DFT results

surface reaction C2H4_ads → CH2CH_ads + H_ads on TiN(100), N/Ti termination by rev-vdW-DF2 → length of the breaking C-H bond in the transition state 1.53 Å, imaginary frequency of the transition state (magnitude, rigid slab) 1049 cm^-1, net charge on the adsorbate at the saddle point (Bader partitioning) -0.18 e, zero-point energy correction to the forward activation energy -0.15 eV
indium zinc oxide (amorphous, 1 In per 1 Zn), O atom (bonded to 3 In and 1 Zn; to 2 In and 1 Zn without the defect; 3.67 Å from the defect) at an O vacancy holding two H (charge +2; as one H on metal and a hydroxyl; the missing O was bonded to 4 In; nearest metals In at 2.0 Å, In at 2.1 Å, In at 2.4 Å, In at 2.6 Å and In at 3.5 Å) by HSE06 on r2SCAN geometries (remark: such values missed their lab check; a learned potential made the glass) → electric quadrupole coupling constant C_Q of the O-17 nucleus 2.86 MHz
6.25 cat.% Al-doped monoclinic (P21/c) HfO2 with charge-compensating vacancies on 1.56% of the oxygen sites and the dopants filling consecutive cation planes perpendicular to the c axis of the polar phase, unstrained Hf30Al2O63 supercell by r2SCAN+rVV10 (remark: not checked against measurements) → bulk modulus K (VRH) 177 GPa, shear modulus (Voigt–Reuss–Hill average) 90 GPa
monoclinic B4C [Cm], Na interstitial (Na(i)) by r2SCAN → shortest Na–C separation, defect charge +1 1.91 Å
O vacancy near the amorphous SiO2/amorphous InGaZnO4 interface (model 2), interface 1, depth 0.5 Å into a-InGaZnO4, CN(In) = 1, CN(Si) = 1, CN(Zn) = 1, Fermi energy at the a-InGaZnO4 VBM, molecular O2 as reference by HSE06 (remark: one site in one model; includes a wider rearrangement of the stack; not converged with the cell's size; not checked against measurements) → E^f (q = +1) 2.25 eV, E^f (q = 0) 4.76 eV
InSb, Ge incorporated on the In sublattice (Ge(In)) by DD-RSH-CAM (remark: this method missed its lab check) → highest stable charge state 1 e, lowest charge state that is stable 0.00 e
amorphous InGaZnO4, In atom (bonded to 5 O; 3.78 Å from the defect) at interstitial H (charge -1; as H on metal; nearest metals In at 1.9 Å, In at 2.0 Å, Zn at 3.3 Å, Zn at 3.3 Å and Ga at 3.3 Å) by r2SCAN (remark: not checked against measurements; a learned potential made the glass; usually not the lowest form at this charge; without the cell's charged background, about 0.2 eV higher per unit of positive charge; with the core hole its sign may differ) → initial-state In 1s core-level binding energy shift relative to the In average in the defect-free film 0.17 eV, initial-state In 1s core-level shift (CLS) from the same atom's binding energy in the pristine structure -0.17 eV
amorphous Si3N4, one Ne atom, at one cell's bottleneck, in a ring of 6 Si and 6 N atoms, centred 1.69 Å from the nearest atom of the undisturbed glass, closest contact Ne to N 2.15 Å by r2SCAN+rVV10 (remark: not checked against measurements; a learned potential made the glass; bonds of the glass change; the top is approximate, as no saddle converged) → permeation activation energy E_P (maximum along the most favorable pathway through the glass, measured from the free gas) 4.45 eV, migration energy E_m (deepest site to the peak of the lowest-barrier path across the glass) 4.32 eV, permeation-barrier zero-point correction ΔE_ZPE 0.05 eV
clean Ru(0001), reaction HfCp2Cl2 → C10H9Cl2Hf* + H* (by C-H scission; HfCp2Cl2 = dichlorobis(cyclopentadienyl)hafnium) at a full inhibitor layer of aniline (bound by aniline → C6H6N* + ½ H2; 1.9 per nm²), 1.57 nm² periodic slab model by optB88-vdW//r2SCAN+rVV10 (remark: not checked against measurements) → apparent barrier (transition state vs. separated reactants) -0.41 eV, transition-state energy relative to the adsorbed state 0.64 eV, shift of the transition-state energy by the inhibitor, inhibited less uninhibited surface, each at its best site 0.97 eV, reaction energy to the adsorbed products, relative to the separated reactants -0.83 eV
AlAs, H incorporated on the As sublattice (H(As)), neutral charge state, relaxed off-site H, interstitial-vacancy-like configuration by r2SCAN → off-center displacement of H 1.36 Å
the reaction Mo(CO)3* → Mo(CO)2* + CO* on Si-terminated tetragonal MoSi2(112) by harmonic transition-state theory on rev-vdW-DF2 (remark: this method missed its lab check on barriers) → log10 k_fwd (s⁻¹) at 200 °C 5.3, log10 k_fwd (s⁻¹) at 300 °C 6.6, log10 k_fwd (s⁻¹) at 400 °C 7.5, lg(k_rev/s⁻¹) at 300 °C, site-normalised, unit coverages 10.9
bare W(110), HfCl4 adsorbed on a full inhibitor layer of iodoethane (bound by EtI → C2H4* + I* + ½ H2; 2.7 per nm²), less one molecule per cell,, 1.48 nm² cell by optB88-vdW//r2SCAN+rVV10 (remark: not checked against measurements; the inhibitors move aside, over an unknown barrier; the reference layer relaxed to a lower form) → ΔE_ads for the molecularly adsorbed state (negative = stable) -1.61 eV
gaseous SO, name: sulfur monoxide by CCSD(T)//ωB97X-D3(BJ) → electron affinity E(optimized neutral) − E(optimized anion) 1.08 eV
ZnO, O monovacancy paired with Na incorporated on the Zn sublattice (V(O)–Na(Zn)), charge -1, atom: O with 3 Zn at 1.92 to 1.93 Å and 1 Na at 2.17 Å, 2.2 Å from the defect by HSE06 ΔSCF on r2SCAN geometries (remark: such values missed their lab check) → O 1s core-level binding energy shift from the defect-free crystal -1.12 eV
Si, S at a substitutional site (S(Si)), charge +1, spin 1/2, about C3v symmetry, nucleus: Si with 3 Si at 2.35 Å and 1 S at 2.42 Å, 3.97 Å from the atom with the most spin by DD-PBE0 on HSE06 geometries → atomic spin population (Voronoi partitioning) 0.095 electrons
As substitution for Si at the Σ11 (113)[1-10] symmetric tilt GB in fluorite CoSi2, one solute per 0.94 nm² of boundary area by r2SCAN (remark: not checked against measurements) → solute binding energy at the most stable site relative to a substitutional site in bulk CoSi2, negative if bound -0.14 eV